formula; symmetry; functional; result
NbSr2KO5; Immm, No. 71; r2SCAN; mean electron mass 1.70 m_e
RbKHgBr4; P21/m; r2SCAN+rVV10; "mean Bader basin volume (Rb) 29.3 Å³; mean Bader basin volume (K) 22.2 Å³; mean Bader basin volume (Hg) 25.3 Å³; mean Bader basin volume (Br) 42.4 Å³"
MnAg5Au6; Immm; r2SCAN; "states at the Fermi level per eV per atom of its element (Mn 3d) 0.30; states at the Fermi level per eV per atom of its element (Ag 4d) 0.042; states at the Fermi level per eV per atom of its element (Au 5d) 0.088"
Ga4Cu4Pd; I4/mmm, No. 139; r2SCAN; resistivity times mean free path along worst axis 9.15 ×10⁻¹⁶ Ω m²
AgPdS2O8; C2/m, No. 12; r2SCAN; "nearest neighbours (S–O) 1.45 Å; nearest neighbours (Pd–O) 2.06 Å; nearest neighbours (Ag–O) 2.39 Å"
AuCaF6; P-1, No. 2; r2SCAN; "shear modulus 20.8 GPa; Young's modulus 53.3 GPa; Poisson ratio 0.28; density 5.18 g/cm³; hydrostatic bulk modulus 36.7 GPa; universal anisotropy index 5.7"
Fe2O7C2; P21/c, No. 14; r2SCAN+U; volume 17.8 Å³/atom
CrSr2F6; P42/mnm, No. 136; r2SCAN+U; "nearest neighbours (Cr–F) 2.01 Å; nearest neighbours (Sr–F) 2.36 Å"